Simulation summary

Ni₂₀Sc₃P₆ (space group Fm3̄m) | r2SCAN | minimum nickel–phosphorus bond distance d_min 2.16 angstrom | minimum scandium–nickel bond distance d_min 2.58 angstrom
PrNiSi2 (space group Cmcm) | r2SCAN | elastic modulus c44 93.0 GPa | elastic modulus c55 70.1 GPa | elastic modulus c66 88.5 GPa